DFT results

r2SCAN run on intermetallic CrFe3Co4 (space group Fmm2, no. 42) (remark: doubtful: it includes the strain energy of another functional's geometry) finished: energy of mixing from CrCo and FeCo in the Pmma structure = -21.53 meV/atom